{"compound": "zinc(II) oxide", "system": "Ag–Al complex (AgZn–AlZn), charge +1, spin 1/2, about C1 symmetry, nucleus: O with 3 Zn at 1.94 to 1.99 Å and 1 Ag at 2.13 Å, 2.13 Å from the atom with the most spin", "method": "r2SCAN on HSE06 geometries", "remark": "in a test radical the isotropic part was over 25% off the all-electron value", "isotropic ¹⁷O hyperfine coupling a [MHz]": -17.2, "axial ¹⁷O hyperfine coupling b (A∥ = a + 2b) [MHz]": -16.9}
{"compound": "bare Al(111) substrate", "system": "ordered monolayer of the thiol C6HF5S (R-SH → RS* + ½ H2, R = pentafluorophenyl), 2-molecule cell, 4.15 molecules/nm²", "method": "r2SCAN+rVV10 on rev-vdW-DF2 geometries", "remark": "not checked against measurements; a thicker slab binds a little more weakly", "reaction energy per molecule (from the uncoated surface and the gas, negative if favourable) [eV]": -1.38}